Computed values

MgInGa6 (#123) was studied in r2SCAN, where its width of the hyperbolic region equals 0.00 eV and its average imaginary part of the interband relative permittivity (800–2500 nm) equals 116. Within r2SCAN, Ba3Au2In9 (Immm) is found to have a width of the hyperbolic region of 0.00 eV and an average imaginary part of the interband relative permittivity (800–2500 nm) of 46. Mg6IrIn2 (Immm) was studied in r2SCAN, where its width of the hyperbolic region equals 0.00 eV and its average imaginary part of the interband relative permittivity (800–2500 nm) equals 34. PdAu2Sb6 (P-31m) was studied in r²SCAN+rVV10, where its width of the hyperbolic region equals 0.00 eV and its average imaginary part of the interband relative permittivity (800–2500 nm) equals 59.